First-principles data

HSE06 run on Fe3GeO4 (I-42m) (remark: not the ground state) finished: D(E) averaged from about 0.2 eV below to about 0.2 eV above EF = 0.140 states/eV per atom, DOS spin polarization near EF = -100 %, largest atomic spin magnetic moment = 3.764 μB
LDA run on VSnNbS6 (Cm) (remark: doubtful: the smearing may have much effect on the result) finished: D(E) averaged from about 0.2 eV below to about 0.2 eV above EF = 0.479 states/eV per atom, DOS spin polarization near EF = 22.21 %, largest atomic spin magnetic moment = 0.410 μB
MN12-L run on AgMg4Pt2 (R-3m), biaxially strained by -2.4% in the (0001) plane finished: D(E) averaged from about 0.2 eV below to about 0.2 eV above EF = 0.358 states/eV per atom
WC run on Ag2BaMnTe4 (I222) finished: D(E) averaged from about 0.2 eV below to about 0.2 eV above EF = 0.350 states/eV per atom, DOS spin polarization near EF = 58.08 %, largest atomic spin magnetic moment = 3.335 μB
rev-vdW-DF2 run on AsS (Fm-3m), at 4.5 gigapascals finished: D(E) averaged from about 0.2 eV below to about 0.2 eV above EF = 0.599 states/eV per atom, ⟨vF⟩ = 12.04 10⁵ m/s, enthalpy difference with respect to the C2/c structure = 170.0 meV atom⁻¹
r²SCAN run on B2GeNb4Se (P-6m2), cell parameters taken from Nb4B2SnSe finished: D(E) averaged from about 0.2 eV below to about 0.2 eV above EF = 0.380 states/eV per atom
SOGGA11 run on BInP2 (P3m1) finished: D(E) averaged from about 0.2 eV below to about 0.2 eV above EF = 0.239 states/eV per atom
mBEEF run on Mn2Rh3Sb (P-3m1), ε_biax = +3% in the (0001) plane, all other strains zero finished: D(E) averaged from about 0.2 eV below to about 0.2 eV above EF = 0.308 states/eV per atom, DOS spin polarization near EF = 76.44 %, largest atomic spin magnetic moment = 4.108 μB